Calculated properties

CaIn$_{4}$SnSe$_{8}$ (calcium indium tin selenide) [R3m, no. 160] by r2SCAN+rVV10 => average volume per atom 28.2 Å³/atom